First-principles data

With r2SCAN+rVV10, we obtain for a surface Zr atom (bonded to 6 O, and to N of the adsorbate; 1.1 Å below the adsorbate-free surface's top heavy atom) beside intact adsorbed aniline on bare monoclinic ZrO2(-111) (coverage 0.75 per nm²) a smallest bonded Zr–O distance of 2.08 angstrom, a maximum Zr–O bond length of 2.31 angstrom and a d(Zr–N_ads) of 2.48 angstrom.